Computed values

[RPBE] monoclinic TaYO4 (P2_1): theoretical maximum gap around the Fermi energy = 3.194 eV, theoretical energy gap between occupied and unoccupied states = 3.194 eV [measured: TaYO4 (phase not stated): optical gap = 5.2 eV (luminescence excitation spectrum)]